According to RPBE//r²SCAN+rVV10, an inhibitor layer of C6H6 (bound by C6H6 → C6H5* + ½ H2) on bare Mo(110) (1.54 nm² cell) (remark: r2SCAN+rVV10 missed its lab check on layers' densities and losses) has a saturated surface coverage, with filling stopped when sites run out or the energy gain per further molecule is more than 2.0 eV below that of the first of 2.6 molecules per nm².

At the r²SCAN+rVV10 level, the reaction [C2H5O]* + HfCl4 → Cl* + [C2H5O]HfCl3 at a full inhibitor layer of ethanol (bound by EtOH + OH* → C2H5O* + H2O; 5.6 per nm²), less one molecule per cell, on Cu₂O(100) with a bridging OH density of 5.6 nm⁻², as a model of the native oxide on Cu (cell footprint 1.43 nm²) (remark: not checked against measurements; from a constrained structure, not a true saddle) shows an ETS relative to the separated reactants of -0.27 eV and an activation barrier from the adsorbed state of 0.75 eV.

According to CCSD(T)//ωB97X-D3(BJ), the gas-phase dissociative ionization e⁻ + NEt2 → CH3CH2NCH2 + CH3⁺ + 2 e⁻ (parent molecule: diethylaminyl radical) (remark: not checked against measurements) has a 0 K thermochemical threshold energy of 10.75 eV.

At the optB88-vdW//rev-vdW-DF2 level, CH₃N(CH)CH₂CH₂N(CH₃)CH₃* on Al/Co-terminated CoAl(110) (remark: the same calculation in rev-vdW-DF2 missed its lab check; some starts fell apart, so it may be short-lived) shows a formation energy (gas-phase references: CH₄, NH₃, H₂) of 4.97 eV.